Task: estimate the PET-OMAD-S+D3(BJ) (machine-learned potential) result for HfSnSSe3 (P3m1) (-3% equibiaxial strain in (0001)).
Answer: energy relative to the unstrained cell 18.76 meV/atom and mean in-plane stress, positive in tension -4.564 GPa

Q: What does PET-OMat-S (machine-learned potential) give for Ag2CoSn (P4/nmm)?
A: The lowest optical phonon at the zone centre (negative if imaginary) is 58.31 cm⁻¹.

Task: estimate the HSE06@PBE result for Al4P3As (P-4m2) (+0.75% equibiaxial strain in (001)).
Answer: calculated band gap 2.17 eV

Task: estimate the PBEsol result for WCo2Cu (P3m1).
Answer: net magnetic moment 0.59 μB per atom

Q: What does PBE give for SnPb4SSe4 (I4mm) (uniaxially strained by +1% along [100], zero transverse strain) (remark: doubtful: the gap is so narrow that the bands may be crossed or inverted)?
A: The calculated band gap is 0.04 eV.

Task: estimate the PBE result for Zr3Nb3C2N4 (P4mm) (+3% equibiaxial strain in (001)).
Answer: volume 12.2 Å³ per atom

Task: estimate the PBE+D3(BJ) result for Zr3TiSe8 (Pmm2).
Answer: lattice constant a 3.683 Å, lattice constant b 10.62 Å, lattice constant c 7.654 Å, density 5.288 g/cm³ and mean distance to the nearest neighbour 2.563 Å

Task: estimate the HSE06@PBE result for Zn2SO4 (P2/c).
Answer: calculated band gap 3.48 eV

Q: What does PBEsol give for K2AgGaCl6 (Fm-3m)?
A: The density is 3.121 g/cm³, the mean distance to the nearest neighbour is 2.633 Å, the lattice constant a is 9.990 Å and the mean distance from the Ag site to its 6 nearest neighbours is 2.617 Å.

Task: estimate the optB88-vdW result for WMoTe4 (P-6m2).
Answer: shear modulus (Hill average) 25.05 GPa, Young's modulus (Hill average) 61.42 GPa, elastic constant C11 119.8 GPa, elastic constant C12 32.60 GPa and elastic constant C13 11.23 GPa

Q: What does PBE+D3 give for Al5PSb4 (R3m)?
A: The formation energy is -0.20 eV per atom.

Q: What does r2SCAN give for Pt4Ni4GeSi7 (Pm) (remark: doubtful: it includes the strain energy of another functional's geometry)?
A: The formation energy is -0.56 eV per atom.